Calculated properties

Ba2MgAg3Al4 [P-4m2]
functional: r2SCAN meta-GGA
real part of the relative permittivity at 633 nm: -8.0
Im(ε) at 633 nm: 12

Ca2Co2Si2C [C2/m]
functional: r2SCAN meta-GGA
electric field gradient Vzz at Ca: -0.54 ×10²¹ V/m²
(Vxx − Vyy)/Vzz at the Ca site: 0.59
unsigned quadrupole coupling constant (QCC) of Ca: 0.529 MHz
highest nuclear quadrupole resonance frequency of calcium: 0.109 MHz
electric field gradient Vzz at Co: 3.00 ×10²¹ V/m²
(Vxx − Vyy)/Vzz at the Co site: 0.87

La4Ge2SeS [P2/m]
functional: HSE06 hybrid DFT
calculated band-gap energy: 0.00 eV

LiNiZnGa [F-43m]
functional: r2SCAN meta-GGA
dip position in the reflection spectrum: 490 nm
R_min at the reflectivity dip: 42 %

RaAs3 [C2/m]
functional: r2SCAN+rVV10
electric field gradient Vzz at Ra: -10.0 ×10²¹ V/m²
(Vxx − Vyy)/Vzz at the Ra site: 0.23

CH10AlFN2O6P2 [Cmcm]
functional: r2SCAN+rVV10
me*: 0.58 m_0

Ba4NiFe3O12 [R-3m]
functional: HSE06 hybrid DFT
magnitude of the largest Fe magnetic moment within atomic spheres: 3.84 μB

HfTa2Ga [Cmcm]
functional: r2SCAN meta-GGA
electric field gradient Vzz at Hf: 14.3 ×10²¹ V/m²
(Vxx − Vyy)/Vzz at the Hf site: 0.97
unsigned quadrupole coupling constant (QCC) of Hf: 1163 MHz
highest nuclear quadrupole resonance frequency of hafnium: 224 MHz
electric field gradient Vzz at Ga: -3.50 ×10²¹ V/m²
(Vxx − Vyy)/Vzz at the Ga site: 0.76